Calculated properties

When Au4Ag2Cd3 in No. 12 ((010) biaxial strain, ε = -1.6%) is calculated with HSE06 (remark: doubtful: the k-mesh, or the interpolation on it, may be too coarse), the strain energy Es is 5.197 meV atom⁻¹ and the mean biaxial stress (tension positive) is -3.056 GPa.